Calculated properties

We ran r2SCAN+rVV10 on SiCl4 on fluorinated m-ZrO2(001) (7.5 bridging F/nm²) (adsorbed without dissociation, 0.93/nm²) (remark: at best metastable, as a reacted form is lower in r2SCAN+rVV10) and found that its shortest bond from adsorbate Cl to surface Zr is 3.04 Å and its largest change in Si-Cl bond length on adsorption is 0.032 Å.